| Formula | Case | Functional | Remark | Result |
|---|---|---|---|---|
| N vacancy with added H near the interface of SiO2 on the polar faces of GaN | d = 3.9 Å into GaN, interface 1: Ga-polar GaN(0001)/SiO2 | HSE06 | one site in one model; this method missed its lab check | isotropic Ga-69 hyperfine coupling constant of the atom with the largest spin density, charge state +1 859.6 MHz |
| N vacancy with added F near the Al2SiO5/GaN(0001) interface | d = 1.5 Å into GaN, interface 1: Ga-polar GaN(0001)/Al2SiO5 | HSE06 | one site in one model; this method missed its lab check | isotropic Ga-69 hyperfine coupling constant of the atom with the largest spin density, charge state +1 788.9 MHz |
| interstitial H near the interface of Si3N4 on the polar faces of GaN | 2.5 Å into the GaN from interface 2, the N face, (000-1), of GaN against Si3N4, bonded to 1 N at charge +1, bonded to 2 Ga at charge -1 | HSE06 | one site in one model; the H stays a proton, with its electrons on the stack's own atoms; this method missed its lab check | isotropic Ga-69 hyperfine coupling constant of the atom with the largest spin density, charge state 0 2450.6 MHz |